HSE06 hybrid DFT predicts that interstitial B (B_i) in zinc-blende Si0.5Ge0.5 (an ordered alloy, charge 0, spin 1/2, about Cs symmetry, nucleus: Ge with 1 B at 1.98 Å and 2 Si at 2.32 Å, with the most spin) (remark: this charge is never the stable one; the isotropic part lacks core polarization) has an isotropic hyperfine coupling A_iso of the ⁷³Ge nucleus of -69.6 MHz and an anisotropic ⁷³Ge hyperfine coupling constant b (A∥ = a + 2b) of -22.0 MHz.